Calculated properties

r2SCAN+rVV10 run on TlBaScBr₆ (space group P321) finished: volume = 31.5 Å³/atom